First-principles data

Cs2SrI2Cl2 in I4/mmm was studied in r²SCAN+rVV10, where its formation energy equals -2.26 eV per atom. PdRhMn in I4mm, #107 was studied in r²SCAN, where its largest atomic moment equals 3.81 μB, its magnetisation equals 0.00 T, its size of the spin polarisation at Fermi level equals 0.0 % and its lead of parallel spins over the best other order equals -212 meV per magnetic atom.